First-principles data

HISS run on W on Ga's site with added H near the interface of amorphous Al2O3 on β-Ga2O3(-201), 0.3 Å on the β-Ga2O3 side of interface 1 (remark: one site in one model; not checked against measurements) finished: thermodynamic transition level ε(+1/0) relative to the β-Ga2O3 VBM = 4.35 eV
HSE06 hybrid DFT run on interstitial H near the interface of amorphous SiO2 on β-Ga2O3(010), 3.4 Å into the amorphous SiO2 from interface 1, bonded to 1 O at charge +1, bonded to 1 Si at charge -1 (remark: one site in one model; one charge is only metastable; its depth differs with its charge; this method missed its lab check) finished: thermodynamic transition level ε(+1/0) relative to the β-Ga2O3 VBM = 5.86 eV, transition level below conduction band of β-Ga2O3 (+1/0) = -1.67 eV, defect level (+1/0) above EV of a-SiO2 = 6.26 eV, E_CBM(a-SiO2) − ε(+1/0) = 1.22 eV, thermodynamic transition level ε(+1/-1) relative to the β-Ga2O3 VBM = 4.26 eV, transition level below conduction band of β-Ga2O3 (+1/-1) = -0.07 eV